Simulation summary

## gas-phase dissociative electron attachment e⁻ + Si(NMe2)2(NEtMe) → Si(NMe2)(NEtMe) + NMe2⁻
r²SCAN-D4//ωB97X-D3(BJ) results
remark: not checked against measurements
thermodynamic threshold energy at 0 K: 1.61 eV

## reaction Ti(N(CH3)2)3(Cp)* → Ti(cyclo[CCHCHCHCH])(N(CH3)2)3* + H* on Si-terminated C49-TiSi2(021) (axes a < c < b)
harmonic transition-state theory on r²SCAN+rVV10//rev-vdW-DF2 results
remark: the same calculation in rev-vdW-DF2 missed its lab check on barriers
log₁₀ of the forward rate constant kf (s⁻¹) at 200 °C: 6.1
log₁₀ of the forward rate constant kf (s⁻¹) at 300 °C: 7.3
log₁₀ of the forward rate constant kf (s⁻¹) at 400 °C: 8.1
log10 of the reverse reaction rate per site in s⁻¹ at unit coverages and 300 °C: 2.0
log10 of the reactive sticking coefficient at 300 °C: -1.9

## amorphous SiO2 with 2.1 OSiMe3 and 2.1 OH per nm², etch step (*O)3Si(OSi(CH3)3) + HCl(g) → (*O)2SiCl(OSi(CH3)3) + *OH (HCl breaking the Si-O back bond), at the Si that starts bonded to O at 1.59, O at 1.61, O at 1.65 and O at 1.65 Å, whose 1.65 Å bond breaks, 1.45 nm² cell
transition-state theory on HSE06-D3(BJ)//r²SCAN+rVV10 results
remark: r2SCAN+rVV10 missed its lab check on barriers; one patch of a glass that a learned potential made; one site of one small amorphous model
log10(r/s⁻¹) for barrier crossing per vacant site from the gas at 1 Torr and 25 °C: -20.3
log10(r/s⁻¹) for barrier crossing per vacant site from the gas at 1 Torr and 250 °C: -10.5
log10(r/s⁻¹) for barrier crossing per vacant site from the gas at 1 Torr and 600 °C: -5.3
base-10 logarithm of the first-order rate constant in s⁻¹ for reaction of the adsorbed reactant at 25 °C: -16.1
base-10 logarithm of the first-order rate constant in s⁻¹ for reaction of the adsorbed reactant at 250 °C: -4.0
base-10 logarithm of the first-order rate constant in s⁻¹ for reaction of the adsorbed reactant at 600 °C: 2.4

## In-Ga-Zn oxide (amorphous, 4:1:1 metal atomic ratio), O atom (bonded to 3 In; to 3 In and 1 Zn without the defect; 2.36 Å from the defect) at an O vacancy (charge +2; the missing O was bonded to 3 In and 1 Ga; nearest metals In at 2.2 Å, Ga at 2.2 Å, In at 2.4 Å, In at 2.7 Å and Zn at 3.0 Å)
DFT-r2SCAN results
remark: not checked against measurements; a learned potential made the glass; includes a lasting rearrangement of the glass; without the cell's charged background, about 0.2 eV higher per unit of positive charge; with the core hole its sign may differ
initial-state chemical shift of the O 1s binding energy from its mean in the defect-free film: 0.40 eV
initial-state ΔBE(O 1s) vs. the same atom without the defect: -0.02 eV

## hexagonal ReTiSi in P-62m, hexagonal, r2SCAN-optimized geometry
r²SCAN with spin–orbit coupling results
⟨vF⟩: 3.61 ×10⁵ m/s

## non-crystalline In-Ga oxide of metal composition In:Ga = 2:1, O atom (bonded to 2 In and 2 Ga; 3.49 Å from the defect) at an O vacancy (charge +2; the missing O was bonded to 3 In and 1 Ga; nearest metals Ga at 2.1 Å, In at 2.4 Å, In at 2.6 Å, Ga at 3.2 Å and In at 3.3 Å)
DFT-r2SCAN results
remark: not checked against measurements; a learned potential made the glass; without the cell's charged background, about 0.2 eV higher per unit of positive charge; with the core hole its sign may differ
initial-state chemical shift of the O 1s binding energy from its mean in the defect-free film: 0.36 eV
initial-state ΔBE(O 1s) vs. the same atom without the defect: 0.15 eV

## OH-terminated amorphous TiO2 (4.1 OH nm⁻²), reaction O-H* + RuCp2 → O-Ru(C5H5)* + CpH (RuCp2 = bis(cyclopentadienyl)ruthenium), cell footprint 1.46 nm², gas pressure set to 10 Pa
transition-state theory on HSE06-D3(BJ)//r²SCAN+rVV10 results
remark: r2SCAN+rVV10 missed its lab check on sticking probabilities; one patch of a glass that a learned potential made
Arrhenius Ea of the reaction from the adsorbed state at 250 °C: 1.78 eV
log k (base 10, k in s⁻¹) for the surface reaction from the adsorbed state at 250 °C: -5.6
base-10 logarithm of the reactive sticking coefficient, 250 °C: -11.3

## gas-phase dissociation MoO2(OMe)2 → MoO2(OMe) + OCH3
PBE0-D3(BJ)//ωB97X-D3(BJ) results
remark: not checked against measurements
BDE at 0 K: 4.01 eV